{"formula": "HfP2O6F2", "sg": "P-3m1", "case": "sheet, 3 layers", "xc": "rVV10", "electron affinity [eV]": 3.36}
{"formula": "CrInS3", "case": "2D sheet", "xc": "r2SCAN+rVV10", "electron affinity [eV]": 4.99}
{"formula": "Hg2CdS3", "sg": "Cmc21", "case": "(100) facet, 18.6-Å-thick slab", "xc": "MS1", "electron affinity [eV]": 4.19}
{"formula": "MgCd2SSe2", "sg": "Cmc21", "case": "(010) surface, 10.9 Å film", "xc": "HISS", "electron affinity [eV]": 3.82}
{"formula": "indium sulphide (In2S3)", "sg": "Cmc21", "case": "2D sheet, 2 layers thick", "xc": "rVV10", "electron affinity [eV]": 5.51}
{"formula": "WMoS2Te2", "case": "sheet", "xc": "DFT (LDA)", "remark": "doubtful", "electron affinity [eV]": 3.50}
{"formula": "CrInCs2I6", "sg": "Fm-3m", "case": "(110) facet, 8.3-Å-thick slab", "xc": "HISS", "remark": "not the ground state; doubtful: the k-mesh, or the interpolation on it, may be too coarse", "electron affinity [eV]": 4.61}
{"formula": "InZnMoF6", "sg": "P312", "case": "(11-20) facet, 5.5-Å-thick slab", "xc": "DFT-HSE06", "electron affinity [eV]": 2.75}
{"formula": "sodium peroxide (NaO)", "sg": "P63/mmc", "case": "(11-20) facet, 3.7-Å-thick slab", "xc": "r2SCAN+D4", "electron affinity [eV]": 0.79}
{"formula": "indium(III) phosphate (InPO4)", "sg": "I-4", "case": "(100) facet, 5.2-Å-thick slab", "xc": "DFT (LDA)", "electron affinity [eV]": 5.48}
{"formula": "L-Mg2NF", "case": "(001) facet, 7.5-Å-thick slab", "xc": "DFT-HSE06", "electron affinity [eV]": 1.78}
{"formula": "scheelite-type CsTcO4", "sg": "I41/a", "case": "(001) surface, 7.0 Å film", "xc": "DFT (LDA)", "electron affinity [eV]": 3.78}
{"formula": "SrSiV2O8", "sg": "P-3", "case": "(10-10) facet, 9.2-Å-thick slab", "xc": "BEEF-vdW", "electron affinity [eV]": 5.79}
{"formula": "Cs2ZnSnTe4", "sg": "I-42m", "case": "(100) surface, 9.0 Å film", "xc": "DFT-PBEsol", "electron affinity [eV]": 3.81}
{"formula": "ZnLiNaO2", "sg": "C2/m", "case": "(100) facet, 5.3-Å-thick slab", "xc": "DFT-PBEsol", "electron affinity [eV]": 1.96}
{"formula": "ZnBe3O4", "sg": "I-42m", "case": "(100) facet, 10.0-Å-thick slab", "xc": "MS0", "electron affinity [eV]": 5.96}
{"formula": "matlockite-type BaFI", "sg": "P4/nmm", "case": "(100) surface, 9.2 Å film", "xc": "DFT-PBEsol", "electron affinity [eV]": 1.47}
{"formula": "Ag2Se", "sg": "Pnma", "case": "(010) surface, 7.2 Å film", "xc": "HISS+SOC", "electron affinity [eV]": 4.54}
{"formula": "InCdAgSe3", "sg": "Cm", "case": "(010) facet, 4.3-Å-thick slab", "xc": "DFT-PBEsol", "electron affinity [eV]": 4.03}
{"formula": "Bi3NaO4Br2", "sg": "Amm2", "case": "(110) facet, 3.9-Å-thick slab", "xc": "DFT-PBEsol", "electron affinity [eV]": 3.03}
{"formula": "CdClI", "sg": "P21/m", "case": "sheet, 3 layers", "xc": "r2SCAN+D3(BJ)+SOC", "electron affinity [eV]": 3.52}
{"formula": "ScTe4", "sg": "P4/mcc", "case": "(101) facet, 9.7-Å-thick slab", "xc": "WC", "electron affinity [eV]": 4.80}
{"formula": "PtVSe4", "case": "2D sheet", "xc": "WC", "remark": "doubtful", "electron affinity [eV]": 4.72}
{"formula": "ST12 germanium", "case": "(100) facet, d_slab = 11.9 Å, hydrogen termination", "xc": "LAK", "electron affinity [eV]": 3.52}